When B2 In1 N3 (Cmc2_1) is calculated with SevenNet-l3i5 (machine-learned potential), the bulk modulus B is 234 GPa.